Computed values

1. one hydrogen atom introduced into the amorphous Ru37Ta37N26 structure, in one cell, at the most stable site, with nearby atoms Ru 1.74, Ru 1.75, Ta 2.17 Å away: r²SCAN (remark: a learned potential made the glass) AIM charge of H -0.26 e, H partial volume (approx.) 2.0 Å3, largest displacement of any host atom (here Ru) 0.17 Å